DFT results

Compound & System & Method & Remark & E_TS relative to the separated reactants [eV] & Activation energy E_a referenced to the adsorbed state [eV] & Energy of the adsorbed products relative to the separated reactants [eV] & Reaction energy from the separated reactants to the separated products [eV] \\
\hline
a-SiO₂ with an OH site density of 4.1 sites/nm² & reaction Ru(dmbd)(CO)3 → Ru(dmbd)(CO)2* + CO (Ru(dmbd)(CO)3 = tricarbonyl(2,3-dimethylbutadiene)ruthenium) at a full inhibitor layer of acetic acid (bound by AcOH + OH* → C2H3O2* + H2O; 3.4 per nm²), less one molecule per cell,, simulation cell cross-section 1.45 nm² & ωB97M-V//r²SCAN+rVV10 & not checked against measurements; one patch of a glass that a learned potential made; the slab has a lower form & 0.80 & 1.58 & 0.68 & 0.85 \\